DFT results

According to LDA, the neutral Vac_{Sr} defect in SrCa2F6 (space group I4/mmm, no. 139) (36-atom cell) has a net magnetic moment of the simulation cell (spin only) of 2 Bohr magnetons and a maximum spin magnetic moment on a single atom of 0.194 Bohr magnetons.